Computed values

Within RPBE + harmonic transition-state theory on rescaled r2SCAN geometries and vibrations, I migration by the interstitial mechanism in TaC (space group Fm-3m) (at rest I takes a site of C and pushes that atom out) (remark: not checked against measurements; the small cell strains the interstitial, raising its energy; the small cell strains the saddle, raising its energy; a lower path may have been missed; most of the impurity would be trapped at vacancies, so a measured diffusivity would be lower) is found to have a log₁₀ D (D in m²/s) at 100 °C of -74.9, a log₁₀ D (D in m²/s) at 400 °C of -44.7, a log₁₀ D (D in m²/s) at 800 °C of -30.6, an Arrhenius activation energy Ea of diffusion at 400 °C of 5.03 eV and a log10 of the diffusion pre-exponential factor D0 (m²/s) at 400 °C of -7.0.

the gas-phase formation of SiH2(OCH3)2 and BH2OCH3 from SiH(OCH3)3 and BH3 via ligand exchange was studied in transition-state theory with Eckart tunneling on ωB97M-V//ωB97X-D3(BJ) (remark: not checked against measurements; overstated, as the saddle lies below the reactants), where its log10 rate constant (cm3 molecule-1 s-1, 100 °C, high-P limit) equals -14.9, its log10 rate constant (cm3 molecule-1 s-1, 200 °C, high-P limit) equals -14.8, its log10 rate constant (cm3 molecule-1 s-1, 300 °C, high-P limit) equals -14.7 and its log10 rate constant (cm3 molecule-1 s-1, 400 °C, high-P limit) equals -14.6.

Within DFT-PBEsol, the band of the Ga-O stretch of O bonded to Ga and Si (mixed with the symmetric Si-O stretch of O bonded to Ga and Si; the lower in wavenumber of 2 such; one mode per cell) at the reacting site after the step O-H* + O-SiMe2(NMe2)* → (O)2SiMe2* + HNMe2 (earlier: SiMe2(NMe2)2 binds at O-H and loses NMe2 as HNMe2) on a-InGaZnO4 terminated by OH at an areal density of 6.9 nm⁻² (simulation cell of 1.2 nm²) (remark: one small patch, and a learned potential made the glass; the product may have lower forms) is found to have a bond length averaged over the stretching bonds of 1.807 Å.

Within r2SCAN on HSE06 geometries, a substitutional Os impurity at the Al site (Os(Al)) in α-Al2O3 (charge +2, spin 3/2, about C3 symmetry, nucleus: Al with 6 O at 1.84 to 1.98 Å, 3.52 Å from the atom with the most spin, mean of 3 alike) is found to have a net unpaired spin inside the atomic Voronoi polyhedron of 0.003 electrons.